Calculated properties

| formula | system | functional | remark | C_Q(¹⁷O) [MHz] | EFG asymmetry parameter η |
|---|---|---|---|---|---|
| InGaZnO4 (amorphous, low density, 5.24 g/cm³) | O atom (neighbours Ga at 1.82 Å (which has 4 O), Ga at 1.85 Å (4 O), Ga at 2.01 Å (4 O); 2.6 Å from the defect) at interstitial H (charge -1; as H on metal; nearest metals Ga at 1.6 Å, In at 2.7 Å, Ga at 2.7 Å, Ga at 2.9 Å and Zn at 2.9 Å) | LAK on r2SCAN geometries | such values missed their lab check; a learned potential made the glass; usually not the lowest form at this charge | 4.79 | 0.70 |